formula  symmetry  case  theory  remark  change in the rigid work of separation per B atom (from the pure crystal's) [eV]  peak traction (in rigid separation, estimated at r2SCAN's peak opening) [GPa]  relative change in the peak traction (from the pure crystal's, estimated at r2SCAN's peak opening) [%]
cubic Rh (elemental rhodium)  #225  decohesion at a (111) layer of interstitial boron atoms, 4.0 B atoms/nm² (1 per 4 primitive surface cells), charge-neutral supercell, cleaved between atomic layers 2.19 Å apart  PBEsol on rescaled r²SCAN geometries  not checked against measurements; may be of another magnetic state  0.07  36.8  -2.8
hexagonal TaN (tantalum(III) nitride)  #187  decohesion at a (101̄0) layer of interstitial boron atoms, WC structure type, 2.95 B/nm² = 1 per 4 primitive 2D cells, no net cell charge, interplanar spacing at the cut 1.70 Å, terminations N and Ta on the two faces  r²SCAN+rVV10 on r²SCAN geometries  not checked against measurements; r2SCAN probably overstates the clean faces' magnetism  -2.31  61.0  -6.2